Q: What does r2SCAN give for BaIn2Sn9 (R-3m)?
A: The bare plasma frequency ω_pl is 4.57 eV, the rms Fermi velocity ⟨v_F²⟩^(1/2) is 6.79 ×10⁵ m/s, the ρ_0λ product is 17.0 ×10⁻¹⁶ Ω m², the lowest free-carrier plasma energy is 4.41 eV, the largest principal plasma frequency is 4.88 eV and the ρλ along the most favorable axis is 15.6 ×10⁻¹⁶ Ω m².

Q: What does r2SCAN give for Sr2Ni4GeAs3 (P-4m2)?
A: The bare plasma frequency ω_pl is 4.24 eV, the rms Fermi velocity ⟨v_F²⟩^(1/2) is 4.45 ×10⁵ m/s, the ρ_0λ product is 12.8 ×10⁻¹⁶ Ω m², the lowest free-carrier plasma energy is 3.13 eV, the largest principal plasma frequency is 4.69 eV and the ρλ along the most favorable axis is 10.6 ×10⁻¹⁶ Ω m².